Relaxed structures from a DFT study of Zr on Si's site at the 90° Shockley partial in Si (Fd-3m)

They can include metastable forms and reference structures, such as a clean host or a free molecule. Learned potentials proposed many of the starting structures, and made any amorphous part.

The defect in the dipole's cell (Si575Zr), relaxed in r2SCAN:
576
Lattice="18.8433 -18.9121 -0.0004 21.0148 18.9121 -0.0003 0 0 15.3992" pbc="T T T"
Si 16.446 -13 0.039
Si 23.082 -12.992 0.044
Si 18.662 -12.209 0.035
Si 25.254 -12.158 0.038
Si 11.927 -9.858 0.026
Si 7.477 -6.655 0.048
Si 9.708 -5.787 0.044
Si 30.717 3.352 0.04
Si 30.711 5.777 0.035
Si 32.941 6.652 0.04
Si 26.255 9.063 0.001
Si 28.496 9.858 0.029
Si 15.176 12.157 0.036
Si 21.755 12.212 0.036
Si 17.342 13.005 0.034
Si 23.97 13.001 0.045
Si 21.005 -16.152 0.096
Si 16.535 -15.361 0.076
Si 9.698 -3.371 0.066
Si 31.772 -2.861 0.119
Si 5.068 -2.746 0.105
Si 35.334 2.739 0.078
Si 8.647 2.899 0.128
Si 4.338 3.568 0.099
Si 17.241 15.359 0.081
Si 23.871 15.361 0.087
Si 19.417 16.164 0.087
Si 37.892 -0.397 0.15
Si 2.479 0.403 0.186
Si 35.602 0.375 0.165
Si 4.738 -0.391 0.258
Si 31.294 -0.574 0.442
Si 9.093 0.621 0.53
Si 11.361 0.63 1.423
Si 29.057 -0.614 1.474
Si 15.743 -0.396 1.695
Si 26.429 -3.59 1.826
Si 13.15 -3.474 1.824
Si 19.897 -3.545 1.836
Si 28.638 -2.896 1.808
Si 15.45 -2.742 1.822
Si 22.131 -2.739 1.833
Si 22.366 -0.386 1.795
Si 18.005 0.391 1.762
Si 24.601 0.419 1.771
Si 18.285 2.739 1.818
Si 24.954 2.761 1.843
Si 11.775 2.912 1.784
Si 20.52 3.549 1.835
Si 13.989 3.598 1.804
Si 14.052 5.937 1.844
Si 15.292 -9.842 1.925
Si 21.945 -9.847 1.919
Si 28.522 -9.796 1.869
Si 17.524 -9.058 1.916
Si 24.141 -9.04 1.911
Si 30.74 -6.783 1.866
Si 17.557 -6.695 1.877
Si 24.163 -6.696 1.874
Si 13.086 -5.855 1.877
Si 19.79 -5.904 1.872
Si 26.368 -5.927 1.855
Si 27.249 3.516 1.863
Si 20.631 5.908 1.869
Si 27.328 5.887 1.898
Si 16.26 6.699 1.867
Si 22.863 6.702 1.881
Si 9.687 6.8 1.862
Si 16.284 9.042 1.907
Si 22.9 9.065 1.917
Si 11.905 9.813 1.869
Si 18.478 9.854 1.914
Si 25.131 9.851 1.93
Si 17.683 -16.146 2.007
Si 19.883 -15.353 2.01
Si 13.087 -13.023 1.97
Si 19.781 -12.997 1.966
Si 15.314 -12.214 1.959
Si 21.979 -12.201 1.961
Si 10.815 -9.027 1.953
Si 10.828 -6.621 1.957
Si 32.919 -5.978 1.957
Si 6.321 -5.884 1.977
Si 32.858 -3.645 2.021
Si 6.248 -3.512 2.015
Si 34.987 -2.757 2.018
Si 8.469 -2.647 2.026
Si 31.949 2.653 2.006
Si 5.439 2.77 2.033
Si 34.172 3.516 1.998
Si 7.567 3.663 2.04
Si 7.508 5.994 1.969
Si 29.596 6.625 1.951
Si 29.611 9.032 1.954
Si 18.442 12.21 1.953
Si 25.109 12.222 1.963
Si 20.639 13.006 1.964
Si 20.533 15.362 2.006
Si 22.73 16.155 2.017
Si 1.389 -0.4 2.092
Si 38.981 0.403 2.073
Si 34.599 -0.413 2.16
Si 5.812 0.424 2.201
Si 32.314 0.313 2.326
Si 8.09 -0.309 2.388
Si 12.373 -0.303 3.419
Si 28.047 0.317 3.465
Si 25.749 -0.393 3.626
Si 14.666 0.407 3.595
Si 25.423 -2.737 3.741
Si 12.026 -2.646 3.74
Si 19.067 -0.401 3.704
Si 21.313 0.412 3.722
Si 14.995 2.751 3.721
Si 17.22 3.532 3.746
Si 10.773 3.759 3.736
Si 18.638 -9.843 3.846
Si 25.227 -9.823 3.84
Si 14.169 -9.049 3.846
Si 20.853 -9.049 3.839
Si 27.423 -9.048 3.797
Si 14.198 -6.668 3.808
Si 20.885 -6.691 3.801
Si 27.428 -6.728 3.782
Si 29.646 -6.047 3.781
Si 16.453 -5.903 3.797
Si 23.1 -5.887 3.795
Si 29.653 -3.742 3.751
Si 16.552 -3.54 3.755
Si 23.203 -3.53 3.76
Si 18.813 -2.753 3.758
Si 28.394 2.663 3.756
Si 21.6 2.762 3.762
Si 23.86 3.557 3.772
Si 17.327 5.886 3.783
Si 23.967 5.919 3.807
Si 10.78 6.065 3.775
Si 12.998 6.743 3.774
Si 19.539 6.697 3.797
Si 26.219 6.693 3.824
Si 13.003 9.064 3.795
Si 19.575 9.055 3.832
Si 15.2 9.835 3.833
Si 21.788 9.851 3.845
Si 21.005 -16.151 3.941
Si 16.552 -15.351 3.928
Si 16.454 -12.991 3.89
Si 23.082 -12.991 3.892
Si 18.669 -12.203 3.885
Si 25.255 -12.157 3.887
Si 11.93 -9.85 3.877
Si 7.477 -6.652 3.897
Si 9.708 -5.786 3.894
Si 9.697 -3.37 3.915
Si 35.354 2.757 3.935
Si 30.728 3.382 3.901
Si 4.338 3.569 3.946
Si 30.718 5.798 3.889
Si 32.95 6.663 3.891
Si 26.254 9.069 3.855
Si 28.496 9.861 3.878
Si 15.171 12.171 3.875
Si 21.759 12.211 3.88
Si 17.345 13.002 3.884
Si 23.973 13.001 3.892
Si 17.244 15.355 3.933
Si 23.875 15.36 3.931
Si 19.421 16.163 3.94
Si 31.783 -2.885 3.963
Si 5.071 -2.746 3.95
Si 37.936 -0.393 4.02
Si 2.484 0.405 4.016
Si 8.646 2.899 3.978
Si 4.74 -0.39 4.095
Si 35.67 0.399 4.065
Si 31.339 -0.605 4.348
Si 9.09 0.621 4.381
Si 29.087 -0.612 5.306
Si 11.358 0.629 5.274
Si 15.737 -0.395 5.548
Si 22.421 -0.385 5.627
Si 17.997 0.395 5.62
Si 24.689 0.407 5.579
Si 11.774 2.911 5.635
Si 28.522 -9.795 5.719
Si 30.742 -6.78 5.716
Si 17.562 -6.69 5.727
Si 24.169 -6.69 5.723
Si 13.086 -5.853 5.728
Si 19.796 -5.9 5.722
Si 26.375 -5.92 5.703
Si 26.442 -3.581 5.67
Si 13.149 -3.473 5.674
Si 19.905 -3.541 5.687
Si 28.656 -2.89 5.655
Si 15.449 -2.741 5.672
Si 22.143 -2.734 5.683
Si 18.281 2.743 5.672
Si 24.974 2.755 5.684
Si 27.274 3.492 5.688
Si 13.988 3.599 5.655
Si 20.516 3.552 5.688
Si 14.051 5.938 5.696
Si 20.629 5.911 5.721
Si 27.339 5.872 5.737
Si 16.262 6.691 5.709
Si 22.86 6.705 5.734
Si 9.686 6.801 5.712
Si 16.29 9.03 5.741
Si 11.905 9.815 5.72
Si 13.094 -13.014 5.822
Si 19.789 -12.99 5.816
Si 15.321 -12.208 5.81
Si 21.986 -12.196 5.811
Si 15.296 -9.837 5.776
Si 21.95 -9.841 5.769
Si 17.528 -9.053 5.767
Si 10.816 -9.022 5.804
Si 24.146 -9.034 5.761
Si 10.828 -6.618 5.807
Si 32.923 -5.981 5.808
Si 6.319 -5.882 5.827
Si 7.507 5.994 5.819
Si 29.598 6.637 5.802
Si 29.611 9.041 5.804
Si 22.898 9.068 5.769
Si 18.482 9.848 5.76
Si 25.129 9.855 5.783
Si 18.452 12.202 5.796
Si 25.107 12.225 5.816
Si 20.648 13.001 5.81
Si 20.547 15.356 5.85
Si 17.7 -16.139 5.858
Si 19.895 -15.346 5.86
Si 32.865 -3.645 5.875
Si 6.246 -3.51 5.865
Si 34.997 -2.758 5.87
Si 8.467 -2.646 5.876
Si 1.431 -0.397 5.936
Si 39.049 0.416 5.915
Si 31.963 2.664 5.858
Si 5.436 2.77 5.883
Si 34.187 3.526 5.852
Si 7.565 3.662 5.889
Si 22.741 16.154 5.862
Si 34.626 -0.411 6.03
Si 5.801 0.423 6.051
Si 8.082 -0.309 6.238
Si 32.337 0.326 6.211
Si 12.37 -0.304 7.27
Si 28.079 0.348 7.297
Si 14.662 0.407 7.446
Si 19.086 -0.4 7.545
Si 25.779 -0.39 7.481
Si 27.427 -9.042 7.647
Si 27.435 -6.72 7.631
Si 29.653 -6.036 7.633
Si 16.455 -5.9 7.647
Si 23.107 -5.881 7.644
Si 29.673 -3.727 7.603
Si 16.554 -3.538 7.603
Si 23.217 -3.525 7.611
Si 18.816 -2.751 7.606
Si 25.445 -2.733 7.592
Si 12.025 -2.646 7.59
Si 21.345 0.409 7.555
Si 14.994 2.75 7.572
Si 28.414 2.686 7.607
Si 21.609 2.76 7.607
Si 17.216 3.539 7.598
Si 23.87 3.549 7.613
Si 10.771 3.759 7.585
Si 17.323 5.894 7.636
Si 10.778 6.064 7.625
Si 12.995 6.747 7.627
Si 19.537 6.7 7.649
Si 13.001 9.069 7.649
Si 16.463 -12.983 7.74
Si 23.084 -12.989 7.744
Si 18.677 -12.197 7.736
Si 25.257 -12.154 7.738
Si 11.933 -9.843 7.727
Si 18.643 -9.837 7.697
Si 25.23 -9.819 7.69
Si 14.173 -9.045 7.697
Si 20.859 -9.045 7.689
Si 7.475 -6.65 7.747
Si 14.2 -6.665 7.657
Si 20.891 -6.686 7.651
Si 9.707 -5.785 7.744
Si 30.745 3.404 7.747
Si 30.724 5.813 7.736
Si 23.971 5.913 7.652
Si 26.224 6.68 7.666
Si 32.957 6.672 7.743
Si 19.573 9.058 7.684
Si 26.255 9.062 7.702
Si 15.211 9.806 7.669
Si 21.787 9.854 7.697
Si 28.494 9.864 7.728
Si 15.196 12.128 7.697
Si 21.757 12.213 7.734
Si 17.358 12.989 7.726
Si 23.97 13.003 7.745
Si 21.006 -16.149 7.796
Si 16.566 -15.342 7.778
Si 9.695 -3.369 7.766
Si 31.806 -2.879 7.826
Si 5.069 -2.745 7.804
Si 38.005 -0.392 7.84
Si 35.374 2.764 7.785
Si 8.644 2.9 7.827
Si 4.339 3.57 7.798
Si 17.27 15.341 7.77
Si 23.873 15.363 7.786
Si 19.441 16.159 7.78
Si 2.481 0.405 7.882
Si 35.777 0.416 7.874
Si 4.738 -0.39 7.955
Si 9.086 0.621 8.231
Si 31.419 -0.59 8.266
Si 11.355 0.629 9.124
Si 29.066 -0.608 9.16
Si 15.742 -0.395 9.393
Si 24.698 0.405 9.431
Si 26.449 -3.577 9.532
Si 13.149 -3.473 9.524
Si 19.906 -3.539 9.534
Si 28.673 -2.892 9.52
Si 15.449 -2.741 9.521
Si 22.144 -2.733 9.529
Si 22.426 -0.384 9.475
Si 18.004 0.394 9.459
Si 18.284 2.743 9.518
Si 24.975 2.754 9.534
Si 11.773 2.911 9.484
Si 27.273 3.489 9.539
Si 13.987 3.598 9.504
Si 20.52 3.551 9.533
Si 14.052 5.936 9.544
Si 15.301 -9.831 9.626
Si 21.951 -9.84 9.62
Si 28.523 -9.793 9.569
Si 17.531 -9.05 9.616
Si 24.148 -9.031 9.611
Si 30.745 -6.765 9.573
Si 17.564 -6.688 9.577
Si 24.173 -6.687 9.574
Si 32.957 -6.051 9.626
Si 13.086 -5.853 9.578
Si 19.797 -5.898 9.571
Si 26.382 -5.917 9.555
Si 20.63 5.91 9.569
Si 27.339 5.871 9.587
Si 29.596 6.64 9.649
Si 16.259 6.7 9.567
Si 22.863 6.703 9.58
Si 9.686 6.802 9.562
Si 16.285 9.043 9.604
Si 22.899 9.066 9.617
Si 11.901 9.825 9.576
Si 18.481 9.851 9.614
Si 25.13 9.852 9.63
Si 17.694 -16.143 9.715
Si 19.891 -15.348 9.713
Si 13.106 -13.003 9.672
Si 19.787 -12.992 9.668
Si 15.329 -12.2 9.661
Si 21.985 -12.195 9.663
Si 10.816 -9.023 9.654
Si 10.828 -6.618 9.657
Si 6.319 -5.883 9.679
Si 32.926 -3.746 9.663
Si 6.245 -3.511 9.717
Si 35.025 -2.779 9.699
Si 8.466 -2.647 9.727
Si 31.994 2.675 9.682
Si 5.437 2.771 9.735
Si 34.203 3.542 9.702
Si 7.566 3.664 9.741
Si 7.508 5.996 9.669
Si 29.609 9.042 9.652
Si 18.447 12.204 9.654
Si 25.107 12.222 9.665
Si 20.643 13.004 9.665
Si 20.54 15.36 9.709
Si 22.735 16.155 9.719
Si 1.412 -0.396 9.803
Si 34.775 -0.419 9.806
Si 39.019 0.409 9.794
Si 5.804 0.424 9.906
Si 32.599 0.387 10.005
Si 8.084 -0.309 10.09
Si 12.372 -0.303 11.118
Si 28.031 0.332 11.238
Si 25.754 -0.415 11.346
Si 14.666 0.406 11.292
Si 12.025 -2.645 11.44
Si 19.08 -0.4 11.39
Si 21.334 0.41 11.396
Si 14.995 2.75 11.42
Si 17.219 3.537 11.446
Si 10.772 3.76 11.435
Si 18.638 -9.843 11.547
Si 25.235 -9.812 11.541
Si 14.17 -9.049 11.546
Si 20.854 -9.049 11.539
Si 27.435 -9.032 11.497
Si 14.199 -6.668 11.507
Si 20.886 -6.691 11.501
Si 27.445 -6.705 11.485
Si 29.662 -5.996 11.493
Si 16.453 -5.902 11.496
Si 23.101 -5.888 11.495
Si 29.727 -3.668 11.487
Si 16.553 -3.539 11.452
Si 23.203 -3.532 11.46
Si 18.815 -2.751 11.453
Si 25.43 -2.753 11.451
Zr 30.684 -0.719 11.478
Si 28.406 2.681 11.461
Si 21.606 2.761 11.454
Si 23.867 3.551 11.46
Si 17.325 5.893 11.486
Si 23.97 5.914 11.501
Si 10.779 6.065 11.475
Si 12.998 6.743 11.473
Si 19.539 6.699 11.498
Si 26.223 6.683 11.514
Si 13.004 9.064 11.495
Si 19.573 9.057 11.536
Si 15.204 9.829 11.537
Si 21.787 9.852 11.546
Si 21.007 -16.149 11.647
Si 16.549 -15.355 11.632
Si 16.454 -12.994 11.593
Si 23.086 -12.986 11.594
Si 18.669 -12.204 11.587
Si 25.259 -12.149 11.588
Si 11.931 -9.849 11.577
Si 7.476 -6.653 11.599
Si 9.707 -5.786 11.595
Si 9.696 -3.37 11.616
Si 31.967 -2.971 11.605
Si 35.354 2.742 11.641
Si 30.742 3.39 11.584
Si 4.34 3.572 11.649
Si 30.717 5.803 11.576
Si 32.95 6.664 11.59
Si 26.255 9.063 11.551
Si 28.495 9.86 11.58
Si 15.179 12.16 11.584
Si 21.756 12.212 11.585
Si 17.35 12.997 11.585
Si 23.97 13.001 11.595
Si 17.249 15.348 11.637
Si 23.872 15.361 11.637
Si 19.424 16.161 11.641
Si 5.068 -2.746 11.655
Si 37.951 -0.393 11.732
Si 2.481 0.405 11.737
Si 8.646 2.899 11.678
Si 4.737 -0.39 11.806
Si 35.689 0.382 11.786
Si 9.089 0.621 12.081
Si 11.359 0.629 12.973
Si 15.742 -0.396 13.242
Si 28.897 -0.496 13.334
Si 22.402 -0.387 13.317
Si 18.004 0.394 13.308
Si 24.659 0.41 13.28
Si 11.775 2.911 13.334
Si 28.522 -9.795 13.419
Si 30.741 -6.778 13.419
Si 17.557 -6.697 13.426
Si 24.166 -6.693 13.425
Si 13.086 -5.854 13.427
Si 19.79 -5.905 13.42
Si 26.372 -5.923 13.408
Si 26.45 -3.587 13.377
Si 13.15 -3.474 13.373
Si 19.899 -3.545 13.383
Si 28.651 -2.833 13.392
Si 15.45 -2.741 13.37
Si 22.135 -2.737 13.38
Si 18.284 2.743 13.368
Si 24.967 2.755 13.382
Si 27.265 3.494 13.394
Si 13.989 3.597 13.353
Si 20.519 3.55 13.383
Si 14.053 5.936 13.394
Si 20.63 5.909 13.419
Si 27.336 5.872 13.435
Si 16.261 6.698 13.416
Si 22.863 6.703 13.43
Si 9.686 6.801 13.411
Si 11.903 9.815 13.414
Si 13.073 -13.048 13.519
Si 19.785 -12.995 13.518
Si 15.302 -12.226 13.509
Si 21.983 -12.198 13.512
Si 15.287 -9.851 13.475
Si 21.948 -9.845 13.469
Si 17.52 -9.062 13.466
Si 10.815 -9.026 13.504
Si 24.144 -9.036 13.461
Si 10.828 -6.621 13.507
Si 32.924 -5.994 13.52
Si 6.32 -5.884 13.529
Si 31.911 2.584 13.529
Si 34.139 3.481 13.545
Si 7.507 5.995 13.518
Si 29.598 6.626 13.5
Si 16.286 9.041 13.457
Si 29.611 9.032 13.503
Si 22.899 9.066 13.467
Si 18.48 9.852 13.465
Si 25.13 9.852 13.48
Si 18.445 12.206 13.507
Si 25.107 12.222 13.515
Si 20.641 13.003 13.515
Si 17.691 -16.145 13.564
Si 19.888 -15.35 13.563
Si 32.879 -3.669 13.607
Si 6.246 -3.511 13.567
Si 34.99 -2.746 13.562
Si 8.467 -2.647 13.577
Si 39.016 0.408 13.649
Si 5.437 2.77 13.584
Si 7.566 3.663 13.59
Si 20.536 15.358 13.559
Si 22.732 16.153 13.569
Si 1.41 -0.399 13.655
Si 34.466 -0.423 13.661
Si 32.07 0.184 13.659
Si 5.804 0.423 13.756
Si 8.085 -0.309 13.94
Si 12.375 -0.304 14.968
Si 14.668 0.406 15.143
Si 19.077 -0.403 15.241
Si 25.626 -0.395 15.236
Si 27.842 0.386 15.185
Si 27.423 -9.049 15.347
Si 27.427 -6.73 15.334
Si 29.643 -6.047 15.332
Si 16.451 -5.905 15.346
Si 23.094 -5.892 15.345
Si 29.654 -3.742 15.311
Si 16.551 -3.541 15.302
Si 23.196 -3.538 15.309
Si 18.813 -2.754 15.304
Si 25.416 -2.75 15.294
Si 12.027 -2.646 15.29
Si 21.33 0.409 15.251
Si 14.996 2.75 15.27
Si 28.359 2.697 15.338
Si 21.605 2.76 15.305
Si 17.22 3.537 15.297
Si 23.864 3.552 15.313
Si 10.773 3.76 15.284
Si 17.325 5.893 15.337
Si 10.78 6.065 15.324
Si 12.998 6.744 15.322
Si 19.539 6.698 15.348
Si 13.002 9.066 15.343
Si 18.634 -9.848 15.395
Si 25.226 -9.824 15.39
Si 14.166 -9.054 15.395
Si 20.849 -9.054 15.388
Si 14.197 -6.671 15.356
Si 20.88 -6.696 15.351
Si 23.97 5.915 15.351
Si 26.223 6.683 15.366
Si 19.573 9.057 15.386
Si 15.203 9.826 15.387
Si 21.787 9.852 15.397
